{"compound": "Rb2AsSiH", "space_group": "P21/m", "method": "r²SCAN", "v_t (polycrystal) [km s⁻¹]": 1.554, "Θ_D (elastic) [K]": 171.8}
{"compound": "AgCuIn2S4", "space_group": "I-42m", "method": "N12", "v_t (polycrystal) [km s⁻¹]": 2.164, "Θ_D (elastic) [K]": 257.3}
{"compound": "InGa2AlSb4", "space_group": "I-4", "method": "r²SCAN", "v_t (polycrystal) [km s⁻¹]": 2.418, "Θ_D (elastic) [K]": 255.9}
{"compound": "PtNi3Cu2", "space_group": "P-3m1", "method": "r²SCAN", "v_t (polycrystal) [km s⁻¹]": 2.660, "Θ_D (elastic) [K]": 390.3}
{"compound": "Pt8Ni", "space_group": "I4/mmm", "method": "PBEsol", "v_t (polycrystal) [km s⁻¹]": 2.014, "Θ_D (elastic) [K]": 276.4}
{"compound": "trinickel aluminide (Ni3Al)", "space_group": "Cmmm", "method": "HSE03", "v_t (polycrystal) [km s⁻¹]": 3.055, "Θ_D (elastic) [K]": 458.2, "experiment": "Ni3Al (Pm-3m): Debye temperature 438 K (from elastic constants, Leibfried method)"}
{"compound": "AcMnTeO6", "space_group": "P-31m", "method": "SevenNet-0 (machine-learned potential)", "remark": "not the ground state", "v_t (polycrystal) [km s⁻¹]": 2.152, "Θ_D (elastic) [K]": 292.5}
{"compound": "W5Rh", "space_group": "P4/mmm", "method": "r²SCAN", "remark": "doubtful", "v_t (polycrystal) [km s⁻¹]": 2.377, "Θ_D (elastic) [K]": 318.1}
{"compound": "CoIrF6", "space_group": "P3", "method": "PET-OMat-S (machine-learned potential)", "v_t (polycrystal) [km s⁻¹]": 2.083, "Θ_D (elastic) [K]": 290.7}
{"compound": "La4Bi3Te", "space_group": "P2/c", "method": "PET-OMAD-S (machine-learned potential)", "remark": "doubtful: it relaxed to a cell whose proportions differ from the given one's by over 8%", "v_t (polycrystal) [km s⁻¹]": 1.643, "Θ_D (elastic) [K]": 167.2}
{"compound": "rutile NbO2", "space_group": "P42/mnm", "method": "PBEsol", "v_t (polycrystal) [km s⁻¹]": 4.105, "Θ_D (elastic) [K]": 604.2, "experiment": "NbO2 (low-temperature phase (distorted rutile), I41/a): Debye temperature 596 K (from elastic constants); NbO2 (tetragonal, I41/a): transverse speed of sound 4.041 km/s (296 K, Hill average from single-crystal constants, ultrasonic pulse)"}
{"compound": "Lu2AsTe", "space_group": "P3m1", "method": "PET-OMAD-S (machine-learned potential)", "v_t (polycrystal) [km s⁻¹]": 1.560, "Θ_D (elastic) [K]": 178.3}
{"compound": "Be2GeSiAs4", "space_group": "Ama2", "method": "PET-OMAD-S (machine-learned potential)", "v_t (polycrystal) [km s⁻¹]": 3.232, "Θ_D (elastic) [K]": 398.0}
{"compound": "VNi3Se4", "space_group": "Ima2", "method": "PET-OMat-S (machine-learned potential)", "v_t (polycrystal) [km s⁻¹]": 1.660, "Θ_D (elastic) [K]": 206.5}
{"compound": "MgZnSn2As4", "space_group": "Aem2", "method": "SevenNet-0 (machine-learned potential)", "v_t (polycrystal) [km s⁻¹]": 1.816, "Θ_D (elastic) [K]": 201.0}
{"compound": "Ta2MnPt9", "space_group": "P4/mmm", "system": "lattice parameters set to Zr2MnPt9 values", "method": "PBEsol", "v_t (polycrystal) [km s⁻¹]": 2.387, "Θ_D (elastic) [K]": 318.3}
{"compound": "BaSrMg2Ag2", "space_group": "Cmcm", "method": "PET-MAD-S 1.6 (machine-learned potential)", "v_t (polycrystal) [km s⁻¹]": 1.806, "Θ_D (elastic) [K]": 193.5}
{"compound": "MgCd2SSe2", "space_group": "Cm", "method": "r²SCAN", "v_t (polycrystal) [km s⁻¹]": 1.917, "Θ_D (elastic) [K]": 214.9}
{"compound": "TaCr2AlC2", "space_group": "P63/mmc", "method": "r²SCAN", "v_t (polycrystal) [km s⁻¹]": 3.794, "Θ_D (elastic) [K]": 550.2}
{"compound": "Ta2RhPt", "space_group": "Cmmm", "method": "PBEsol", "v_t (polycrystal) [km s⁻¹]": 2.548, "Θ_D (elastic) [K]": 339.1}
{"compound": "CuIrNiAl", "space_group": "Pmmm", "method": "HSE06", "v_t (polycrystal) [km s⁻¹]": 2.806, "Θ_D (elastic) [K]": 404.2}
{"compound": "Ag2Ga2SSe3", "space_group": "P1", "system": "P1 order with 58% unlike pairs", "method": "PET-OMat-S (machine-learned potential)", "v_t (polycrystal) [km s⁻¹]": 1.741, "Θ_D (elastic) [K]": 199.1}
{"compound": "Pt2Cu2Mn", "space_group": "R-3m", "system": "lattice parameters set to Pt2Cu2Al values", "method": "PBEsol", "v_t (polycrystal) [km s⁻¹]": 2.272, "Θ_D (elastic) [K]": 317.3}
{"compound": "Li3In", "space_group": "I4/mmm", "method": "PBEsol", "v_t (polycrystal) [km s⁻¹]": 2.221, "Θ_D (elastic) [K]": 281.5}
{"compound": "UCd2P2O10", "space_group": "C2/m", "method": "PBEsol+U", "v_t (polycrystal) [km s⁻¹]": 2.571, "Θ_D (elastic) [K]": 351.4}
{"compound": "Ba3SrTi4O10", "space_group": "I4/mmm", "method": "r²SCAN", "v_t (polycrystal) [km s⁻¹]": 3.788, "Θ_D (elastic) [K]": 514.6}
{"compound": "Co8Ni", "space_group": "I4/mmm", "method": "r²SCAN", "v_t (polycrystal) [km s⁻¹]": 3.363, "Θ_D (elastic) [K]": 505.2}
{"compound": "TiCo7", "space_group": "P-6m2", "method": "PBEsol", "remark": "doubtful", "v_t (polycrystal) [km s⁻¹]": 3.283, "Θ_D (elastic) [K]": 495.5}
{"compound": "CsBe2I5", "space_group": "C2", "method": "HSE06", "v_t (polycrystal) [km s⁻¹]": 1.125, "Θ_D (elastic) [K]": 108.5}
{"compound": "B19 WIr", "method": "HSE06", "v_t (polycrystal) [km s⁻¹]": 3.087, "Θ_D (elastic) [K]": 417.4}
{"compound": "Nb2Co4Al3", "space_group": "P-3m1", "method": "PBEsol", "v_t (polycrystal) [km s⁻¹]": 2.701, "Θ_D (elastic) [K]": 385.4}
{"compound": "tantalum digermanide (TaGe2)", "space_group": "P4/nmm", "method": "HSE06", "v_t (polycrystal) [km s⁻¹]": 3.250, "Θ_D (elastic) [K]": 417.6}